With r2SCAN, we obtain for B7N5Sb2 [I-4m2] a density of 4.939 g/cm³, a mean distance to the nearest neighbour of 1.725 Å, a lattice constant a of 2.644 Å, a lattice constant c of 37.44 Å and a mean distance from the Sb site to its 4 nearest neighbours of 2.621 Å. Calculations on YCuNiB2C [I-4m2] with r2SCAN yield a density of 6.102 g/cm³, a mean distance to the nearest neighbour of 1.863 Å, a lattice constant a of 3.517 Å, a lattice constant c of 10.77 Å and a mean distance from the Cu site to its 4 nearest neighbours of 2.142 Å. Calculations on CaLaPb6 [Fm-3m] with r2SCAN yield a density of 9.822 g/cm³, a mean distance to the nearest neighbour of 3.490 Å, a lattice constant a of 9.871 Å, a mean distance from La to its 12 nearest neighbours of 3.490 Å and a mean distance from Ca to its 12 nearest neighbours of 3.490 Å. With r2SCAN, we obtain for GaAl2Sb3 [C2221] a density of 4.623 g/cm³, a mean distance to the nearest neighbour of 2.665 Å, a lattice constant a of 6.163 Å, a lattice constant b of 18.49 Å, a lattice constant c of 6.164 Å and a mean distance from the Sb site to its 4 nearest neighbours of 2.669 Å. With r2SCAN, we obtain for Mg2AuIn [P4/mmm] a density of 7.633 g/cm³, a mean distance to the nearest neighbour of 2.968 Å, a lattice constant a of 4.499 Å, a lattice constant c of 3.874 Å and a mean distance from the In site to its 8 nearest neighbours of 2.968 Å. Calculations on CsLi2Bi [Pmmn] with r2SCAN yield a density of 4.372 g/cm³, a mean distance to the nearest neighbour of 3.076 Å, a lattice constant a of 4.917 Å, a lattice constant b of 7.658 Å, a lattice constant c of 7.177 Å and a mean distance from Bi to its 6 nearest neighbours of 2.878 Å. With PBEsol, we obtain for BaK2SnS2Se2 [C2] a density of 3.487 g/cm³, a mean distance to the nearest neighbour of 2.662 Å, a lattice constant a of 10.47 Å, a lattice constant b of 8.217 Å, a lattice constant c of 7.939 Å and a β of the conventional cell of 129.2 °. Calculations on ZrTaC [P21/m] with r2SCAN yield a density of 10.26 g/cm³, a mean distance to the nearest neighbour of 2.225 Å, a lattice constant a of 5.142 Å, a lattice constant b of 3.183 Å, a lattice constant c of 5.621 Å and a β of the conventional cell of 91.58 °. Calculations on Y3ZnAl3Si2 [P-62m] with r2SCAN yield a density of 4.428 g/cm³, a mean distance to the nearest neighbour of 2.734 Å, a lattice constant a of 7.000 Å, a lattice constant c of 4.146 Å and a mean distance from the Zn site to its 9 nearest neighbours of 2.731 Å. Calculations on IrGa2 [Fm-3m] with r2SCAN (remark: doubtful: two programs disagree under PBEsol) yield a density of 10.85 g/cm³. As measured, BP (zincblende, F-43m) has a density of 2.91 g/cm³. With HSE06, we obtain for BP [P42/mnm] a density of 2.837 g/cm³, a mean distance to the nearest neighbour of 1.941 Å, a lattice constant a of 5.536 Å, a lattice constant c of 3.192 Å and a mean distance from the B site to its 4 nearest neighbours of 1.964 Å. With r2SCAN, we obtain for Ti2NbC2 [C2/c] a density of 5.628 g/cm³, a mean distance to the nearest neighbour of 2.122 Å, a lattice constant a of 5.343 Å, a lattice constant b of 9.268 Å, a lattice constant c of 5.355 Å and a β of the conventional cell of 108.9 °. With r2SCAN, we obtain for ZrWV4 [F-43m] a density of 8.734 g/cm³, a mean distance to the nearest neighbour of 2.666 Å, a lattice constant a of 7.141 Å and a mean distance from the Zr site to its 16 nearest neighbours of 2.993 Å. With PBEsol, we obtain for BaCaAgAuBi2 [C2/m] a density of 8.761 g/cm³, a mean distance to the nearest neighbour of 2.995 Å, a lattice constant a of 18.72 Å, a lattice constant b of 4.849 Å, a lattice constant c of 8.387 Å and a β of the conventional cell of 116.3 °. Calculations on GaTaO4 [Pnc2] with HSE06 yield a density of 8.197 g/cm³, a mean distance to the nearest neighbour of 1.926 Å, a lattice constant a of 4.936 Å, a lattice constant b of 4.634 Å, a lattice constant c of 5.574 Å and a mean distance from the Ga site to its 6 nearest neighbours of 2.001 Å. Calculations on HfMo2TiN2 [Pm] with r2SCAN yield a density of 9.709 g/cm³, a mean distance to the nearest neighbour of 2.112 Å, a lattice constant a of 4.787 Å, a lattice constant b of 3.002 Å, a lattice constant c of 5.313 Å and a β of the conventional cell of 91.31 °. With r2SCAN+D3(BJ), we obtain for VWS4 [Amm2] a density of 5.614 g/cm³, a mean distance to the nearest neighbour of 2.376 Å, a lattice constant a of 12.34 Å, a lattice constant b of 3.176 Å, a lattice constant c of 5.478 Å and a mean distance from the V site to its 6 nearest neighbours of 2.351 Å. With r2SCAN, we obtain for Ga4In2N4SbP [Cm] a density of 6.189 g/cm³, a mean distance to the nearest neighbour of 2.103 Å, a lattice constant a of 6.067 Å, a lattice constant b of 11.70 Å, a lattice constant c of 5.997 Å and a β of the conventional cell of 115.2 °. Calculations on In2SSe2 [Cm] with r2SCAN yield a density of 4.818 g/cm³, a mean distance to the nearest neighbour of 2.539 Å, a lattice constant a of 13.59 Å, a lattice constant b of 4.047 Å, a lattice constant c of 5.786 Å and a β of the conventional cell of 114.6 °. Calculations on Ti2TaAl5 [Pmmm] with r2SCAN yield a density of 5.376 g/cm³, a mean distance to the nearest neighbour of 2.754 Å, a lattice constant a of 3.876 Å, a lattice constant b of 4.037 Å, a lattice constant c of 8.123 Å and a mean distance from the Ta site to its 12 nearest neighbours of 2.843 Å. With r2SCAN, we obtain for Ru2AlSi [Fm-3m] (+0.5% uniaxial strain along [110]) a density of 8.432 g/cm³, a mean distance to the nearest neighbour of 2.537 Å, a shortest distance from Ru to its first shell of neighbours of 2.536 Å, a longest distance from Ru to its first shell of neighbours of 2.550 Å and a mean transverse strain of -0.137 %. Calculations on Ca2AgAuP2 [C2/m] with r2SCAN yield a density of 5.944 g/cm³, a mean distance to the nearest neighbour of 2.693 Å, a lattice constant a of 17.33 Å, a lattice constant b of 4.295 Å, a lattice constant c of 7.422 Å and a β of the conventional cell of 115.3 °. With r2SCAN, we obtain for In2GaAl3As6 [P3m1] a density of 4.658 g/cm³, a mean distance to the nearest neighbour of 2.486 Å, a lattice constant a of 4.100 Å, a lattice constant c of 20.32 Å and a mean distance from the As site to its 4 nearest neighbours of 2.522 Å. With r2SCAN+D3(BJ), we obtain for K2ThI2Br4 [C2/m] a density of 3.779 g/cm³, a mean distance to the nearest neighbour of 2.995 Å, a lattice constant a of 8.307 Å, a lattice constant b of 14.00 Å, a lattice constant c of 6.692 Å and a β of the conventional cell of 93.89 °. With PBEsol, we obtain for Na6O2S [P-31m] a density of 1.847 g/cm³, a mean distance to the nearest neighbour of 2.319 Å, a lattice constant a of 6.090 Å, a lattice constant c of 5.655 Å and a mean distance from Na to its 2 nearest neighbours of 2.261 Å. Calculations on LaYO3 [Imma] with r2SCAN yield a density of 5.919 g/cm³, a mean distance to the nearest neighbour of 2.263 Å, a lattice constant a of 6.009 Å, a lattice constant b of 8.673 Å, a lattice constant c of 5.939 Å and a shortest distance from Y to another atom of 2.226 Å. In experiments on PdTe (kotulskite, nickeline type, P63/mmc), the density is 9.18 g/cm³. Calculations on PdTe [Cmcm] with r2SCAN yield a density of 8.366 g/cm³, a mean distance to the nearest neighbour of 2.700 Å, a lattice constant a of 5.140 Å, a lattice constant b of 7.410 Å, a lattice constant c of 4.878 Å and a mean distance from the Pd site to its 6 nearest neighbours of 2.754 Å. With r2SCAN, we obtain for In2Al2N3Sb [Cm] a density of 5.389 g/cm³, a mean distance to the nearest neighbour of 2.043 Å, a lattice constant a of 10.96 Å, a lattice constant b of 3.362 Å, a lattice constant c of 7.504 Å and a β of the conventional cell of 94.52 °. Experiment gives unstrained ZnS (cubic, F-43m) a density of 4.088 g/cm³ (single crystal, 298 K). Calculations on sphalerite (ZnS) (uniaxial strain ∥ [001]: -2%) with r2SCAN yield a density of 4.161 g/cm³, a mean distance to the nearest neighbour of 2.329 Å, a shortest distance from Zn to its first shell of neighbours of 2.329 Å, a longest distance from Zn to its first shell of neighbours of 2.329 Å and a mean transverse strain of 0.763 %. Calculations on KPd2P2 [I4/mmm] with r2SCAN yield a density of 4.853 g/cm³, a mean distance to the nearest neighbour of 2.611 Å, a lattice constant a of 4.186 Å, a lattice constant c of 12.26 Å and a mean distance from the Pd site to its 4 nearest neighbours of 2.380 Å. Calculations on Cs2HgGeSe4 [I-42m] with HSE06 yield a density of 5.263 g/cm³, a mean distance to the nearest neighbour of 2.723 Å, a lattice constant a of 8.701 Å, a lattice constant c of 7.126 Å and a mean distance from the Cs site to its 14 nearest neighbours of 3.909 Å. Calculations on Pt3Si2 [P-3m1] with r2SCAN yield a density of 13.30 g/cm³, a mean distance to the nearest neighbour of 2.457 Å, a lattice constant a of 4.098 Å, a lattice constant c of 5.509 Å and a mean distance from the Pt site to its first shell of neighbours of 2.865 Å.